{"compound": "ordered ScTa0.5Nb0.5O4", "space_group": "P2", "system": "ordered P2 structure with 50% unlike-atom pairs", "method": "DFT (PBEsol)", "energy relative to the P2 order with 75% unlike pairs [meV/atom]": 42.74}